{"formula": "OH-terminated amorphous HfO2 (6.7 OH nm⁻²)", "case": "surface O atom (bonded to 2 H and Hf; donating 2 H bonds to O; 1.2 Å below the adsorbate-free surface's top heavy atom) beside reacted CF3COOH (split into C2F3O2 (on Hf) and H (on O)), θ = 0.84 nm⁻²", "xc": "r2SCAN ΔSCF on r2SCAN+rVV10 geometries", "remark": "its lab check passed, but had no case like this; one small patch, and a learned potential made the glass; other products may be lower", "O 1s XPS peak position on a binding-energy scale zeroed at the adsorbate-free surface's vacuum level and calibrated with one measured line [eV]": 538.30, "oxygen 1s core-electron binding energy shift (ΔCEBE) from the same level in the substrate [eV]": 3.95, "initial-state contribution to the O 1s core-level shift relative to the substrate peak [eV]": 2.26, "final-state component of the O 1s CLS (referenced to the substrate line) [eV]": 1.69}
{"formula": "bare (0001) surface of α-Al2O3", "case": "surface O atom (bonded to 3 Al, and to Si of the adsorbate; 0.1 Å below the adsorbate-free surface's top heavy atom; one of 3 alike) beside reacted SiF2 (split into Si (on O) and 2 × F (on Al)), θ = 0.73 nm⁻²", "xc": "PBEsol ΔSCF on r2SCAN+rVV10 geometries", "remark": "its lab check passed, but had no case like this; other products may be lower", "O 1s XPS peak position on a binding-energy scale zeroed at the adsorbate-free surface's vacuum level and calibrated with one measured line [eV]": 536.46, "oxygen 1s core-electron binding energy shift (ΔCEBE) from the same level in the substrate [eV]": 1.00}
{"formula": "silanol-terminated SiO2 (α-cristobalite, (101) face) with 4.9 single ≡Si–OH sites per nm²", "case": "surface O atom (bonded to H, and to C of the adsorbate; accepting an H bond from O, donating an H bond to O; 1.3 Å above the adsorbate-free surface's top heavy atom) beside reacted butanal (turned into C4H9O2 (with OH from the slab, on Si)), θ = 0.61 nm⁻²", "xc": "HSE06 ΔSCF on r2SCAN+rVV10 geometries", "remark": "its lab check passed, but had no case like this; other products may be lower", "O 1s XPS peak position on a binding-energy scale zeroed at the adsorbate-free surface's vacuum level and calibrated with one measured line [eV]": 538.50, "oxygen 1s core-electron binding energy shift (ΔCEBE) from the same level in the substrate [eV]": 0.54}
{"formula": "Si(100)-(2×1), with one OH and one H on each dimer, and every OH on the same side of the row", "case": "O atom (in a molecule with no bond to the surface; bonded to H and C; accepting an H bond from O, donating an H bond to O) of intact adsorbed EtOH, coverage 0.85 per nm²", "xc": "HSE06 ΔSCF on r2SCAN+rVV10 geometries", "O 1s XPS peak position on a binding-energy scale zeroed at the adsorbate-free surface's vacuum level and calibrated with one measured line [eV]": 537.13}
{"formula": "pristine Ru(0001)", "case": "O atom (bonded to 3 Ru of the surface) of the adsorbed product of the step MoO2Cl2 → MoOCl2* + O*, θ = 0.99 nm⁻²", "xc": "r2SCAN ΔSCF on r2SCAN+rVV10 geometries", "remark": "its lab check passed, but had no case like this; the product may have lower forms", "O 1s core-level binding energy relative to E_F (calibrated against one experimental peak) [eV]": 530.36}
{"formula": "o-Hf0.5Zr0.5O2 layer with TiN(111) contacts on both sides and a surplus of 5.6 O atoms per nm²", "case": "O atom (bonded to 1 B at 1.49 Å, 3 Hf at 2.17 to 2.27 Å and 1 Zr at 2.65 Å; bonded to the added B; 2.6 Å into the orthorhombic Hf0.5Zr0.5O2 from the electrode's outer plane that the polarization points towards) at interstitial B (1.6 Å into the orthorhombic Hf0.5Zr0.5O2 from the electrode's outer plane that the polarization points towards) in a stack", "xc": "LAK ΔSCF on r2SCAN geometries", "remark": "atoms' shifts narrowly missed their lab check; one small model of the interface; the oxide has a head-to-head domain wall; includes a wider rearrangement of the stack; atoms move off their sites; the oxide's binding energies are probably too high", "O 1s core-level binding energy referenced to E_F and calibrated against one experimental peak [eV]": 532.04}
{"formula": "gaseous phenol", "case": "O atom (bonded to H and C), isolated molecule", "xc": "r2SCAN ΔSCF on r2SCAN+rVV10 geometries", "O 1s binding energy (referenced to the vacuum level, calibrated to one measured line) [eV]": 539.34, "E_B(O 1s) − E_B(O 1s of O bonded to 2 H in gas-phase H2O) [eV]": -0.56, "O 1s initial-state shift vs. O bound to 2 H in H2O(g) [eV]": 0.86, "core-hole screening part of the O 1s CLS relative to O coordinated to 2 H in an isolated H2O molecule [eV]": -1.42}
{"formula": "pristine monoclinic ZrO2(-111)", "case": "O atom (in HO2; bonded to H and O, and to Zr of the surface) of reacted H2O2 (split into HO2 (on Zr) and H (on O)), θ = 0.75 nm⁻²", "xc": "PBEsol ΔSCF on r2SCAN+rVV10 geometries", "remark": "its lab check passed, but had no case like this; other products may be lower; less sure, as electrons probably drifted into a level that the hole pulls down", "O 1s XPS peak position on a binding-energy scale zeroed at the adsorbate-free surface's vacuum level and calibrated with one measured line [eV]": 538.57, "oxygen 1s core-electron binding energy shift (ΔCEBE) from the same level in the substrate [eV]": 3.23}